formula & space group & functional & Drude plasma energy ħΩ_p [eV] & v_F,rms [×10⁵ m/s] & product of electrical resistivity ρ and carrier mean free path λ [×10⁻¹⁶ Ω m²] & smallest intraband plasma frequency [eV] & largest principal plasma frequency [eV] & resistivity–mean free path product along the best axis [×10⁻¹⁶ Ω m²] \\
\hline
Sc₄AsO₂ & Cccm, orthorhombic & r2SCAN meta-GGA & 1.88 & 2.27 & 32.8 & 1.21 & 2.17 & 24.1 \\
Y₂AgSe & Cmcm, orthorhombic & r2SCAN meta-GGA & 3.09 & 4.21 & 23.2 & 1.91 & 3.60 & 17.5 \\